Calculated properties

## ordered In0.25Ga0.75Se0.625S0.375 in P3m1
LDA results
remark: doubtful: it includes the strain energy of another functional's geometry
ΔE_f: -0.5 eV per atom

## Ga2InP3(010) in Imm2, film 17.7 angstroms in thickness
PBEsol results
average distance from each atom to its closest neighbor: 2.372 Å
film thickness (nucleus to nucleus): 16.41 Å
shortest interatomic distance: 2.323 Å